First-principles data

[rev-vdW-DF2] amorphous SiO2 surface carrying 4.1 × 10¹⁴ OH/cm², band of the antisymmetric Si-O stretch of O bonded to two Si (mixed with the bend of OH bonded to Si; one mode per cell) at the reacting site before the step O-H* + O-SiMe2(NMe2)* → (O)2SiMe2* + HNMe2 (earlier: SiMe2(NMe2)2 binds at O-H and loses NMe2 as HNMe2), computational cell 1.5 nm² in area (remark: one small patch, and a learned potential made the glass): mean bond distance of the stretching bonds = 1.652 Å
[rev-vdW-DF2] Si(001)-(2×1) slab with the remaining surface sites passivated by hydrogen, band of the Ge-H stretch of GeH bonded to Ge and Si (one mode per cell) at the reacting site after the step GeH3* → GeH* + H2(g) (at the two atoms of one dimer (Ge-GeH3 and Ge-H)), computational cell 2.4 nm² in area (remark: the product may have lower forms): mean bond distance of the stretching bonds = 1.623 Å